Computed values

Formula  Space group  Functional  Formation energy [eV per atom]
B4 S7 Sn1  #31  r2SCAN+rVV10  -0.51
magnesium platinum germanide (MgPt$_2$Ge)  #62  r2SCAN+rVV10  -0.58
P6 Sb4 Se18  #14  r2SCAN+rVV10  -0.18
spinel MgRh2O4  Fd-3m  r2SCAN  -1.50
magnesium niobium nitride (Mg$_2$NbN$_3$)  #12  HSEsol  -1.19
Cu5 Na2 O14 Si4  #2  r2SCAN+U  -2.07
paramelaconite (Cu$_4$O$_3$)  -  r2SCAN+U  -0.71
L12 CoNi3  Pm-3m  r2SCAN  0.02
As2 Ca4 O9  #165  r2SCAN  -2.42
MoFe2B4  Immm  r2SCAN  -0.32
Mg5NbRh6  Cmmm  r2SCAN  -0.60
barium bismuth tantalate (BaBi$_2$Ta$_2$O$_9$)  #42  HSE06  -2.40
barium ruthenium oxide (Ba$_2$RuO$_5$)  #107  r2SCAN  -2.06
hafnium copper antimonide (Hf$_5$CuSb$_3$)  #193  r2SCAN  -0.55
lithium tantalum nitride (Li$_2$Ta$_3$N$_5$)  #12  r2SCAN  -1.30
magnesium beryllium tin phosphide (MgBeSn$_2$P$_4$)  #82  B3LYP  -0.38
Ta7Fe6  R-3m  r2SCAN  -0.09
Ac-Rh-Sn compound AcRh$_2$Sn$_2$  #129  r2SCAN  -0.80
V2CAs  P63/mmc  r2SCAN  -0.62
calcium thorium nitride (CaThN$_2$)  #166  r2SCANh  -1.64
barium vanadium oxide (Ba$_5$V$_3$O$_{13}$)  #176  r2SCAN  -3.02
lithium borocarbide (LiBC)  #194  HSE06  -0.41
Tb2MgTiO6  P21/c  r2SCAN  -3.61
lithium tantalum oxide (Li$_3$Ta$_{12}$O$_{31}$)  #6  r2SCAN  -2.98
Ni6 P4 Si2 Sr3  #71  r2SCAN  -0.79
indium titanate (In$_2$TiO$_5$)  #62  r2SCAN  -2.40
scandium nitride (Sc$_2$N)  #166  r2SCAN+rVV10  -1.47
orthorhombic yttrium nickelate  -  r2SCAN  -2.52
ordered MgTe$_{0.5}$Se$_{0.5}$  #115  r2SCAN  -1.24
Al1 Ge1 O3  #162  HSEsol  -2.43
Nb2 Se1 Te2  #11  r2SCAN  -0.67
strontium stannate (SrSnO$_3$)  #148  r2SCAN  -2.42